Calculated properties

Formula & Symmetry & Case & Method & Remark & Result \\
\hline
Sc$_3$Hf$_2$N$_4$ & C2/m & - & r2SCAN & - & shear elastic modulus 128 GPa; modulus of elasticity 314 GPa \\
Y$_2$MgAg$_3$ & P$\bar{3}$m1 & - & phonons alone in r2SCAN, at 300 K & - & 300 K mean free path of conduction electrons 3.42 nm \\
NaMgBO$_3$ & C2/c & - & the Bethe-Salpeter equation for an X-ray absorption spectrum (on r2SCAN's bands) & - & BSE absorption cross-section at the first O K-edge peak 1.75 Mb \\
Nb$_4$Co$_4$Si$_7$ (211) surface & I4/mmm & no spin & r2SCAN & - & surface energy per unit area 2.40 J/m^2 \\
Tl$_2$Hg$_3$Te$_4$ & C2/c & - & phonons at Γ and the response to a field (r2SCAN+rVV10) & - & zero-frequency dielectric constant ε(0) given to AMSET 27.6; ħω_po 9 meV \\
Y$_3$CoO$_6$ (21$\bar{3}$1) surface & R$\bar{3}$ & no spin & r2SCAN & - & surface energy per unit area 1.33 J/m^2 \\
Mg$_3$MoO$_6$ (10$\bar{1}$7) surface & R3 & - & r2SCAN & - & surface energy per unit area 1.12 J/m^2 \\
Sr$_4$Mn$_3$O$_{10}$ & Cmce & temperature: 300, mass of: Sr, mass: 137.3 & Boltzmann equation in r2SCAN+U, with Sr's mass set to 137.3 & without scattering by spins & directionally averaged κ$_L$ at 300 K from the r2SCAN+U phonon BTE with one element's mass altered 1.79 W/(m·K); largest principal value of the r2SCAN+U BTE lattice thermal conductivity tensor at 300 K after mass substitution on one element 2.36 W/(m·K); r2SCAN+U BTE phonon thermal conductivity κ$_{ph}$ in the direction of poorest heat conduction at 300 K, with one element's atomic mass changed 1.13 W/(m·K); ratio of κ$_{ph}$ in the most conductive direction to that in the least conductive at 300 K with one element assigned a different mass (BTE, r2SCAN with Hubbard U) 2.09; directionally averaged lattice thermal conductivity of the isotopically pure crystal at 300 K from the Boltzmann transport equation using r²SCAN+U, with an altered atomic mass for one element 1.79 W/(m·K); lattice thermal conductivity along the a axis at 300 K from the Boltzmann transport equation using r²SCAN+U, with the mass of one element altered 2.36 W/(m·K) \\